formula & space group & system & method & remark & result \\
\hline
Sc2AlN3 & I4/mmm & under uniaxial strain of +0.75% in the [001] direction & DFT (r2SCAN) & - & frequency of the lowest Γ-point optical mode (negative values denote imaginary frequencies) 49.24 1/cm \\
Cu3VSe3Te & R3m & - & LDA+U & - & frequency of the lowest Γ-point optical mode (negative values denote imaginary frequencies) 66.06 1/cm \\
ordered Ge0.5Si0.5C & R3m & under uniaxial strain of -1% in the [0001] direction & DFT (r2SCAN) & - & frequency of the lowest Γ-point optical mode (negative values denote imaginary frequencies) 174.2 1/cm; directionally averaged lattice thermal conductivity κ_L at 300 K 202.9 W/m-K; in-plane (⊥ c) lattice thermal conductivity at 300 K 233.8 W/m-K; lattice thermal conductivity parallel to c (300 K) 141.2 W/m-K; mean phonon thermal conductivity κ_ph at 300 K, excluding phonon-isotope scattering 268.6 W/m-K \\
Cs2KNa3F6 & C2 & - & DFT (r2SCAN) & - & frequency of the lowest Γ-point optical mode (negative values denote imaginary frequencies) 49.48 1/cm; one-third of the trace of the high-frequency dielectric tensor 2.055; n_avg (long-wavelength limit, mean over directions) 1.433 \\
SrCu4P2 & R-3m & - & PET-OMat-S (machine-learned potential) & - & frequency of the lowest Γ-point optical mode (negative values denote imaginary frequencies) 78.52 1/cm \\
ordered LiZnAs0.5P0.5 & Cm & under uniaxial strain of +1.2% in the [100] direction & DFT (r2SCAN) & - & frequency of the lowest Γ-point optical mode (negative values denote imaginary frequencies) 88.87 1/cm; one-third of the trace of the high-frequency dielectric tensor 10.69; n_avg (long-wavelength limit, mean over directions) 3.269 \\
ordered Ga0.75Al0.25As0.5Sb0.5 & P3m1 & -2% biaxial strain parallel to (11-20) & DFT-PBEsol & - & frequency of the lowest Γ-point optical mode (negative values denote imaginary frequencies) 32.48 1/cm \\
PdSe2 & P21/c & -2% biaxial strain in the (001) plane & rVV10 & - & frequency of the lowest Γ-point optical mode (negative values denote imaginary frequencies) 69.08 1/cm \\
CsGaBr3 & C2/m & - & PET-OMat-S (machine-learned potential) & - & frequency of the lowest Γ-point optical mode (negative values denote imaginary frequencies) 24.16 1/cm \\
CuBS2 & I-42d & +2% biaxial strain parallel to (110) & DFT-PBEsol & - & frequency of the lowest Γ-point optical mode (negative values denote imaginary frequencies) 99.90 1/cm; one-third of the trace of the high-frequency dielectric tensor 8.656; n_avg (long-wavelength limit, mean over directions) 2.942 \\
SrLaZn3In & P3m1 & - & MACE-MPA-0 (machine-learned potential) & - & frequency of the lowest Γ-point optical mode (negative values denote imaginary frequencies) 57.60 1/cm \\
K3ZnF6 & P-1 & +1.5% biaxial strain in the (001) plane & DFT-PBEsol & - & frequency of the lowest Γ-point optical mode (negative values denote imaginary frequencies) 58.85 1/cm \\
CdZn2STe2 & I-4m2 & under uniaxial strain of -1.5% in the [001] direction & DFT (r2SCAN) & - & frequency of the lowest Γ-point optical mode (negative values denote imaginary frequencies) 39.29 1/cm \\
Ti2CuPd5 & I4/mmm & -3.6% biaxial strain in the (001) plane, other dimensions held & EAM (force field) & - & frequency of the lowest Γ-point optical mode (negative values denote imaginary frequencies) 61.65 1/cm \\
ZnMnSn & P4/nmm & - & DFT (r2SCAN) & not the ground state & frequency of the lowest Γ-point optical mode (negative values denote imaginary frequencies) 80.11 1/cm \\
AgBiOTe & P4/nmm & under +2.25% shear between [001] and [110] & DFT-PBEsol & - & frequency of the lowest Γ-point optical mode (negative values denote imaginary frequencies) 41.39 1/cm \\